Computed values

When an O atom (bonded to 2 In and 1 Ga; to 2 In, 1 Ga and 1 Zn without the defect; 2.97 Å from the defect) at interstitial H (charge -1; as H on metal; nearest metals Zn at 1.8 Å, In at 1.9 Å, Zn at 2.7 Å, Ga at 2.7 Å and In at 2.8 Å) in a-InGaZnO4 at a low density of 5.24 g/cm³ is calculated with LAK on r²SCAN geometries (remark: such values missed their lab check; a learned potential made the glass; usually not the lowest form at this charge; includes a lasting rearrangement of the glass), the ¹⁷O quadrupolar coupling constant C_Q is 2.31 MHz.
We ran HSE06 on r²SCAN geometries on an O atom (bonded to 4 In at 2.13 to 2.29 Å) in amorphous In-Ga oxide (In:Ga = 3:1) (defect-free, quenched sample 2) (remark: such values missed their lab check; a learned potential made the glass) and found that its ¹⁷O quadrupolar coupling constant C_Q is -2.68 MHz.
We ran r2SCAN on an O atom (bonded to 3 In and 1 Zn; 2.80 Å from the defect) at interstitial H (charge +1; as a hydroxyl; nearest metals Ga at 2.4 Å, In at 2.4 Å, Zn at 2.5 Å, Ga at 2.6 Å and Ga at 2.9 Å) in amorphous In-Ga-Zn oxide (In:Ga:Zn = 2:3:1) (remark: such values missed their lab check; a learned potential made the glass) and found that its ¹⁷O quadrupolar coupling constant C_Q is 2.08 MHz and its asymmetry parameter of the nuclear quadrupole interaction is 0.75.
We ran HSE06 on r²SCAN geometries on an O atom (bonded to 3 In and 1 Zn; 3.59 Å from the defect) at interstitial H (charge +1; as a hydroxyl; nearest metals Zn at 2.4 Å, Zn at 2.4 Å, Zn at 2.5 Å, Zn at 2.7 Å and Zn at 2.8 Å) in amorphous In-Ga-Zn oxide (In:Ga:Zn = 1:1:4) (remark: such values missed their lab check; a learned potential made the glass; the sign means little, as η is near 1) and found that its ¹⁷O quadrupolar coupling constant C_Q is 1.30 MHz.
We ran LAK on r²SCAN geometries on an O atom (bonded to 1 In, 1 Ga and 2 Zn; 2.81 Å from the defect) at interstitial H (charge -1; as a hydroxyl; nearest metals Ga at 2.4 Å, Ga at 2.6 Å, Zn at 2.6 Å, In at 2.7 Å and In at 2.8 Å) in a-In–Ga–Zn–O with cation ratio In:Ga:Zn = 5:1:3 (remark: such values missed their lab check; a learned potential made the glass; it may ionize in a larger cell; metals trap two of the electrons, and in HSE06 such forms are almost never as stable as charge +1; includes a lasting rearrangement of the glass) and found that its ¹⁷O quadrupolar coupling constant C_Q is 3.23 MHz.
We ran r2SCAN on an O atom (bonded to 2 In and 2 Zn; 2.78 Å from the defect) at an O vacancy (charge 0; the missing O was bonded to 2 In and 3 Zn; nearest metals Zn at 1.7 Å, In at 2.0 Å, Zn at 2.2 Å, Zn at 2.6 Å and In at 2.6 Å) in amorphous ternary oxide containing indium and zinc in a mole ratio of 1 to 1 (remark: such values missed their lab check; a learned potential made the glass) and found that its ¹⁷O quadrupolar coupling constant C_Q is -2.41 MHz and its asymmetry parameter of the nuclear quadrupole interaction is 0.47.
When an O atom (bonded to 2 In and 2 Ga at 1.98 to 2.10 Å) in amorphous In-Ga oxide (In:Ga = 1:1) (defect-free, quenched sample 2) is calculated with LAK on r²SCAN geometries (remark: such values missed their lab check; a learned potential made the glass), the ¹⁷O quadrupolar coupling constant C_Q is -1.75 MHz.
When an O atom (bonded to 1 In, 1 Ga and 1 Zn; 2.92 Å from the defect) at an O vacancy holding two H (charge 0; as two H on metals; the missing O was bonded to 2 In and 1 Ga; nearest metals Ga at 1.8 Å, In at 2.1 Å, Zn at 3.0 Å, In at 3.2 Å and Zn at 3.4 Å) in a-In–Ga–Zn–O with cation ratio In:Ga:Zn = 5:1:6 is calculated with HSE06 on r²SCAN geometries (remark: such values missed their lab check; a learned potential made the glass; includes a lasting rearrangement of the glass), the ¹⁷O quadrupolar coupling constant C_Q is 4.93 MHz.
We ran LAK on r²SCAN geometries on an O atom (bonded to 1 In, 1 Ga and 1 Zn at 1.87 to 2.09 Å) in a-In–Ga–Zn–O with cation ratio In:Ga:Zn = 3:1:2 (defect-free, quenched sample 1) (remark: such values missed their lab check; a learned potential made the glass) and found that its ¹⁷O quadrupolar coupling constant C_Q is 5.83 MHz.
When an O atom (bonded to 3 Ga; to 1 In and 3 Ga without the defect; 2.65 Å from the defect) at an O vacancy (charge 0; the missing O was bonded to 1 In and 3 Ga; nearest metals In at 1.8 Å, Ga at 1.9 Å, Ga at 2.3 Å, Ga at 2.3 Å and Ga at 3.2 Å) in amorphous In-Ga oxide (In:Ga = 1:2) is calculated with HSE06 on r²SCAN geometries (remark: such values missed their lab check; a learned potential made the glass), the ¹⁷O quadrupolar coupling constant C_Q is 4.63 MHz.
When an O atom (bonded to 3 In and 1 Ga; 3.56 Å from the defect) at interstitial H (charge -1; as a hydroxyl; nearest metals In at 2.7 Å, In at 2.7 Å, In at 3.0 Å, In at 3.3 Å and In at 3.5 Å) in a-In–Ga–Zn–O with cation ratio In:Ga:Zn = 3:1:1 is calculated with HSE06 on r²SCAN geometries (remark: such values missed their lab check; a learned potential made the glass; it may ionize in a larger cell; metals trap two of the electrons, and in HSE06 such forms are almost never as stable as charge +1), the ¹⁷O quadrupolar coupling constant C_Q is -2.57 MHz.
When an O atom (bonded to 3 In at 2.09 to 2.24 Å) in a-In–Ga–Zn–O with cation ratio In:Ga:Zn = 2:1:2 (defect-free, quenched sample 3) is calculated with LAK on r²SCAN geometries (remark: such values missed their lab check; a learned potential made the glass; the sign means little, as η is near 1), the ¹⁷O quadrupolar coupling constant C_Q is -3.74 MHz.
When an O atom (bonded to 1 In and 3 Zn at 1.95 to 2.22 Å) in amorphous ternary oxide containing indium and zinc in a mole ratio of 1 to 3 (defect-free, quenched sample 2) is calculated with r²SCAN with semicore states (remark: such values missed their lab check; a learned potential made the glass), the ¹⁷O quadrupolar coupling constant C_Q is 1.52 MHz.
When an O atom (bonded to 1 Ga and 2 Zn; 2.90 Å from the defect) at an O vacancy holding one H (charge -1; as H on metal; the missing O was bonded to 2 Ga and 1 Zn; nearest metals Ga at 1.6 Å, Ga at 1.7 Å, Zn at 2.1 Å, Zn at 2.6 Å and Zn at 3.5 Å) in amorphous ternary oxide containing gallium and zinc in a mole ratio of 1 to 2 is calculated with HSE06 on r²SCAN geometries (remark: such values missed their lab check; a learned potential made the glass; metals trap two of the electrons, and in HSE06 such forms are almost never as stable as charge +1), the ¹⁷O quadrupolar coupling constant C_Q is 4.76 MHz.
When an O atom (bonded to 3 In at 2.09 to 2.15 Å) (the lower in coupling of 2 such) in In2O3 (amorphous) (defect-free, quenched sample 2) is calculated with r²SCAN with semicore states (remark: such values missed their lab check; a learned potential made the glass), the ¹⁷O quadrupolar coupling constant C_Q is 3.75 MHz.
We ran HSE06 on r²SCAN geometries on an O atom (bonded to 2 In, 1 Ga and 1 Zn; 2.62 Å from the defect) at interstitial H (charge -1; as a hydroxyl; nearest metals Zn at 2.4 Å, Zn at 2.7 Å, In at 2.7 Å, In at 2.7 Å and In at 2.8 Å) in amorphous In-Ga-Zn oxide (In:Ga:Zn = 1:3:6) (remark: such values missed their lab check; a learned potential made the glass; metals trap two of the electrons, and in HSE06 such forms are almost never as stable as charge +1; includes a lasting rearrangement of the glass) and found that its ¹⁷O quadrupolar coupling constant C_Q is 1.66 MHz.